InRh₂Ta₂, (001)-oriented slab, ~8 Å thick, indexed on the ordered crystal's axes / LDA / average DOS within approximately ±0.2 eV of the Fermi level 1.093 states/eV per atom
PtSi₂Ti (Pmn2₁), (100) face, thickness t = 10.0 Å / HSE06 / average DOS within approximately ±0.2 eV of the Fermi level 0.328 states/eV per atom
CaIrSn, (100) film, about 11 Å thick (on the ordered crystal's own axes), with La for the outermost Ca / r2SCAN / average DOS within approximately ±0.2 eV of the Fermi level 0.498 states/eV per atom
CaGa₂GePd (I4mm), (100) face, thickness t = 8.2 Å / HSE06 / average DOS within approximately ±0.2 eV of the Fermi level 0.267 states/eV per atom
Au3In3Sb (R-3), (11-20) surface, 8.3 Å film / r2SCAN (remark: doubtful) / average DOS within approximately ±0.2 eV of the Fermi level 0.352 states/eV per atom
InPt₄ (Imma) / HSE06 / average DOS within approximately ±0.2 eV of the Fermi level 0.491 states/eV per atom
N₂Sc₂Zr (R3̄m) / HSEsol / average DOS within approximately ±0.2 eV of the Fermi level 0.399 states/eV per atom
NbPt₂ (I4/mmm), (110) face, thickness t = 11.9 Å / PBEsol / average DOS within approximately ±0.2 eV of the Fermi level 0.553 states/eV per atom